DFT results

## AlCoHfIr in I-4m2, no. 119
SevenNet-0 (machine-learned potential) results
atomic volume: 14.9 Å^3/atom

## Pb4Se2SnTe3 in Imm2, no. 44, (010) slab, 9.5 Å thick film
hybrid DFT (HSE06) results
computed band-gap energy: 1.09 eV

## Al3As2Ga2N3 in C2, no. 5
DFT-LDA results
electron effective mass: 0.14 mₑ

## InSTe in Cmcm, no. 63
DFT (r2SCAN) results
remark: doubtful: it includes the strain energy of another functional's geometry
ΔEf: -0.45 eV/atom

## Al3Hf3IrSi2 in P-62m, no. 189, (10-10) slab, 5.7 Å thick film
DFT (r2SCAN) results
electronic density of states near the Fermi level (within about 0.2 eV): 0.378 states/eV per atom

## Sc4SiTe3 in I4/mmm, no. 139, (100) slab, 5.7 Å thick film
GAM results
remark: doubtful: it includes the strain energy of another functional's geometry
surface formation energy: 0.18 J/m²

## OSc2Sn2Ti2 in I4/mmm, no. 139
hybrid DFT (HSE06) results
electronic density of states near the Fermi level (within about 0.2 eV): 0.718 states/eV per atom

## CdInSbS in R3m, (11-20) surface, 4.4 Å film
hybrid DFT (HSE06) results
remark: doubtful: it includes the strain energy of another functional's geometry
surface formation energy: 0.26 J/m²